Calculated properties

Calculations on hexagonal Zr₃Te₄ in P6₃/m, #176 (species: As) with r2SCAN+rVV10 yield an energy given off on taking up solid As of 1.67 eV per As atom and a mass of As taken up in step 1 relative to initial sample mass of 6.4 %.